Task: estimate the rev-vdW-DF2 result for zinc aluminum selenide (R-3m, No. 166) ((0001)-plane biaxial strain: +1%).
Answer: hole mass (harmonic mean over directions) 0.690 m_e, energy relative to the unstrained cell 1.633 meV/atom and mean in-plane stress, positive in tension 1.155 GPa

Task: estimate the RS-DDH result for KRb5Ag2Br4 (potassium rubidium silver bromide) (C2/m, No. 12) (uniaxially strained by -2.25% along [100], zero transverse strain).
Answer: calculated band gap 3.3 eV